Mn2Rh3Si (#65) | r²SCAN | orbital-resolved DOS at E_F for Mn 3d (eV⁻¹ per Mn atom): 0.20 | orbital-resolved DOS at E_F for Rh 4d (eV⁻¹ per Rh atom): 0.19 | orbital-resolved DOS at E_F for Si 3p (eV⁻¹ per Si atom): 0.10